formula	system	theory	q_Bader of the reacting Ru atom at the transition state [e]	q_Bader of the reacting Mo atom at the transition state [e]	q_Bader of the reacting Cl atom at the transition state [e]
bare ruthenium(0001)	reaction MoCl5 → MoCl4* + Cl* at a full inhibitor layer of (dimethylamino)trimethylsilane (bound by SiMe3(NMe2) → SiC5H14N* + ½ H2; 1.9 per nm²), less one molecule per cell,, simulation cell cross-section 1.57 nm²	r²SCAN+rVV10	0.08	1.34	-0.51